First-principles data

amorphous ternary oxide containing indium and gallium in a mole ratio of 1 to 1, Ga atom (bonded to 6 O; to 5 O without the defect; 3.95 Å from the defect) at interstitial H (charge -1; as H on metal; nearest metals In at 1.8 Å, In at 2.2 Å, In at 2.5 Å, Ga at 3.0 Å and Ga at 3.2 Å) by LAK on r²SCAN geometries (remark: such values missed their lab check; a learned potential made the glass; usually not the lowest form at this charge) -> quadrupole coupling C_Q of ⁷¹Ga -24.1 MHz
amorphous In-Ga-Zn oxide (In:Ga:Zn = 1:4:1), Ga atom (bonded to 5 O at 1.81 to 2.17 Å), defect-free, quenched sample 4 by r²SCAN with semicore states (remark: such values missed their lab check; a learned potential made the glass) -> quadrupole coupling C_Q of ⁷¹Ga 13.1 MHz
amorphous ternary oxide containing gallium and zinc in a mole ratio of 2 to 1, Ga atom (bonded to 4 O at 1.80 to 1.89 Å), quenched, defect-free, sample ID 4 by LAK on r²SCAN geometries (remark: such values missed their lab check; a learned potential made the glass; the sign means little, as η is near 1) -> quadrupole coupling C_Q of ⁷¹Ga -13.3 MHz
amorphous Ga-Zn oxide (Ga:Zn = 1:2), Ga atom (bonded to 4 O at 1.84 to 1.89 Å), defect-free, quenched sample 6 by r²SCAN with semicore states (remark: such values missed their lab check; a learned potential made the glass) -> quadrupole coupling C_Q of ⁷¹Ga 18.2 MHz
amorphous In-Ga oxide (In:Ga = 2:1), Ga atom (bonded to 5 O; 3.04 Å from the defect) at interstitial H (charge -1; as H on metal; nearest metals Ga at 1.7 Å, In at 1.9 Å, Ga at 3.0 Å, In at 3.2 Å and In at 3.4 Å) by r2SCAN (remark: such values missed their lab check; a learned potential made the glass; the structure isn't a minimum in HSE06; usually not the lowest form at this charge) -> quadrupole coupling C_Q of ⁷¹Ga -21.7 MHz, field-gradient asymmetry η 0.87
amorphous ternary oxide containing indium and gallium in a mole ratio of 3 to 1, Ga atom (neighbours O at 1.90, 1.98, 1.99, 2.03, 2.05 and 2.11 Å; nearest metal In at 3.04 Å; 2.22 Å from the defect) at interstitial H (charge +1; as a hydroxyl; nearest metals Ga at 2.2 Å, In at 2.6 Å, In at 3.0 Å, Ga at 3.1 Å and In at 3.2 Å) by r2SCAN (remark: such values missed their lab check; a learned potential made the glass) -> quadrupole coupling C_Q of ⁷¹Ga -15.8 MHz, field-gradient asymmetry η 0.81
amorphous phase of In-Ga-Zn-O with 1:1:2 cation stoichiometry, Ga atom (bonded to 4 O; 3.57 Å from the defect) at an O vacancy (charge 0; the missing O was bonded to 2 Ga and 1 Zn; nearest metals Ga at 1.5 Å, Ga at 1.7 Å, Zn at 2.0 Å, Zn at 3.5 Å and Ga at 3.6 Å) by HSE06 on r²SCAN geometries (remark: such values missed their lab check; a learned potential made the glass) -> quadrupole coupling C_Q of ⁷¹Ga 13.6 MHz
amorphous Ga-Zn oxide (Ga:Zn = 1:1), Ga atom (bonded to 4 O at 1.80 to 1.90 Å), defect-free, quenched sample 8 by r²SCAN with semicore states (remark: such values missed their lab check; a learned potential made the glass) -> quadrupole coupling C_Q of ⁷¹Ga 22.6 MHz
amorphous ternary oxide containing indium and gallium in a mole ratio of 1 to 2, Ga atom (bonded to 4 O at 1.78 to 1.97 Å), quenched, defect-free, sample ID 8 by r²SCAN with semicore states (remark: such values missed their lab check; a learned potential made the glass) -> quadrupole coupling C_Q of ⁷¹Ga -32.0 MHz
amorphous ternary oxide containing gallium and zinc in a mole ratio of 5 to 1, Ga atom (bonded to 4 O; 3.61 Å from the defect) at an O vacancy (charge +2; the missing O was bonded to 3 Ga; nearest metals Ga at 1.9 Å, Ga at 2.6 Å, Ga at 2.8 Å, Ga at 3.0 Å and Ga at 3.0 Å) by LAK on r²SCAN geometries (remark: such values missed their lab check; a learned potential made the glass; includes a lasting rearrangement of the glass) -> quadrupole coupling C_Q of ⁷¹Ga 18.5 MHz
amorphous Ga2O3, Ga atom (bonded to 5 O; 3.77 Å from the defect) at an O vacancy holding one H (charge -1; as H on metal; the missing O was bonded to 3 Ga; nearest metals Ga at 1.7 Å, Ga at 1.9 Å, Ga at 2.1 Å, Ga at 3.1 Å and Ga at 3.3 Å) by HSE06 on r²SCAN geometries (remark: such values missed their lab check; a learned potential made the glass; metals trap two of the electrons; includes a lasting rearrangement of the glass; the sign means little, as η is near 1) -> quadrupole coupling C_Q of ⁷¹Ga 31.8 MHz
amorphous ternary oxide containing indium and gallium in a mole ratio of 1 to 5, Ga atom (bonded to 6 O; 3.95 Å from the defect) at interstitial H (charge -1; as H on metal; nearest metals Ga at 1.5 Å, In at 2.3 Å, Ga at 2.3 Å, Ga at 3.5 Å and Ga at 3.5 Å) by LAK on r²SCAN geometries (remark: such values missed their lab check; a learned potential made the glass; usually not the lowest form at this charge; includes a lasting rearrangement of the glass) -> quadrupole coupling C_Q of ⁷¹Ga 8.0 MHz
amorphous phase of In-Ga-Zn-O with 2:1:1 cation stoichiometry, Ga atom (bonded to 4 O at 1.81 to 1.91 Å), quenched, defect-free, sample ID 8 by LAK on r²SCAN geometries (remark: such values missed their lab check; a learned potential made the glass) -> quadrupole coupling C_Q of ⁷¹Ga -17.7 MHz
amorphous phase of In-Ga-Zn-O with 1:3:2 cation stoichiometry, Ga atom (neighbours O at 1.84, 1.87, 1.89 and 2.09 Å; H at 1.77 Å; nearest metal Zn at 2.93 Å; 1.77 Å from the defect) at interstitial H (charge -1; as H on metal; nearest metals Ga at 1.8 Å, In at 1.9 Å, Ga at 3.1 Å, Ga at 3.3 Å and Ga at 3.3 Å) by r2SCAN (remark: such values missed their lab check; a learned potential made the glass; usually not the lowest form at this charge; includes a lasting rearrangement of the glass) -> quadrupole coupling C_Q of ⁷¹Ga -18.2 MHz, field-gradient asymmetry η 0.42
amorphous phase of In-Ga-Zn-O with 1:2:1 cation stoichiometry, Ga atom (bonded to 4 O at 1.81 to 1.86 Å), quenched, defect-free, sample ID 5 by LAK on r²SCAN geometries (remark: such values missed their lab check; a learned potential made the glass) -> quadrupole coupling C_Q of ⁷¹Ga -10.4 MHz
amorphous In-Ga-Zn oxide (In:Ga:Zn = 1:3:6), Ga atom (bonded to 4 O at 1.83 to 1.93 Å), defect-free, quenched sample 7 by LAK on r²SCAN geometries (remark: such values missed their lab check; a learned potential made the glass) -> quadrupole coupling C_Q of ⁷¹Ga 17.2 MHz